When Ni$_{4}$MgSc (F-43m) is calculated with r²SCAN, the volume is 13.0 Å³/atom.
We ran r²SCAN on YbNi5Si3 (Pnma) and found that its volume is 12.7 Å³/atom.
When AmScCsSe$_{5}$ (Cmcm) is calculated with r2SCAN+rVV10, the volume is 28.6 Å³/atom.
We ran r2SCAN+rVV10 on C7H19IN2 (P21) and found that its volume is 9.1 Å³/atom.